First-principles data

## adsorbate-free Si(100) with buckled Si-Si dimers in a p(2×2) arrangement, surface Si atom (bonded to 3 Si, and to N of the adsorbate; 0.2 Å below the adsorbate-free surface's top heavy atom) beside reacted SiH2(NEt2)2 (split into C4H12NSi (on Si) and C4H10N (on Si)), adsorbed at a surface density of 0.42 × 10¹⁴ per cm²
PBEsol ΔSCF on r2SCAN+rVV10 geometries results
remark: its lab check passed, but had no case like this; other products may be lower
binding energy E_b of the silicon 2p3/2 level with respect to the vacuum level of the surface without adsorbates (calibrated to one measured line): 104.63 eV
Si 2p3/2 chemical shift referenced to the substrate's own Si 2p3/2 line: 0.29 eV

## amorphous SiO2 with 4.1 OH per nm², Si atom (in a molecule with no bond to the surface; bonded to 2 C and 2 Cl) of intact adsorbed SiMe2Cl2, coverage 0.69 per nm²
r2SCAN ΔSCF on r2SCAN+rVV10 geometries results
remark: its lab check passed, but had no case like this; one small patch, and a learned potential made the glass; the surface is metastable, as it has a lower form
binding energy E_b of the silicon 2p3/2 level with respect to the vacuum level of the surface without adsorbates (calibrated to one measured line): 107.72 eV
Si 2p3/2 chemical shift referenced to the substrate's own Si 2p3/2 line: -1.14 eV
Si 2p3/2 initial-state shift vs. the substrate line: -0.75 eV
final-state component of the Si 2p3/2 CLS (referenced to the substrate line): -0.39 eV

## bare (0001) face of beta-Si3N4, surface Si atom (bonded to 3 N, and to C of the adsorbate; 0.3 Å below the adsorbate-free surface's top heavy atom) beside intact adsorbed SiMe4, adsorbed at a surface density of 0.67 × 10¹⁴ per cm²
PBEsol ΔSCF on r2SCAN+rVV10 geometries results
remark: its lab check passed, but had no case like this; the surface is metastable, as it has a lower form; at best metastable, as a reacted form is lower
binding energy E_b of the silicon 2p3/2 level with respect to the vacuum level of the surface without adsorbates (calibrated to one measured line): 106.75 eV
Si 2p3/2 chemical shift referenced to the substrate's own Si 2p3/2 line: 0.02 eV

## clean Si0.5Ge0.5(100)-p(2×2) with buckled dimers, surface Si atom (bonded to Si and 2 Ge, and to Cl of the adsorbate; 0.6 Å below the adsorbate-free surface's top heavy atom) beside intact adsorbed AlMe2Cl, adsorbed at a surface density of 0.82 × 10¹⁴ per cm²
r2SCAN ΔSCF on r2SCAN+rVV10 geometries results
remark: its lab check passed, but had no case like this; one random arrangement of the alloy; at best metastable, as a reacted form is lower
binding energy E_b of the silicon 2p3/2 level with respect to the vacuum level of the surface without adsorbates (calibrated to one measured line): 104.84 eV
Si 2p3/2 chemical shift referenced to the substrate's own Si 2p3/2 line: 0.63 eV
Si 2p3/2 initial-state shift vs. the substrate line: 0.52 eV
final-state component of the Si 2p3/2 CLS (referenced to the substrate line): 0.11 eV

## bare Ge(100), with buckled dimers (p(2×2)), Si atom (in Cl3Si; bonded to 3 Cl, and to Ge of the surface) of the adsorbed product of the step SiCl3* → SiCl2* + Cl* (earlier: Si2Cl6 dissociates at its bond to SiCl3; SiCl3 = trichlorosilyl), coverage 0.78 per nm²
r2SCAN ΔSCF on r2SCAN+rVV10 geometries results
remark: its lab check passed, but had no case like this; the product may have lower forms
binding energy E_b of the silicon 2p3/2 level with respect to the vacuum level of the surface without adsorbates (calibrated to one measured line): 107.04 eV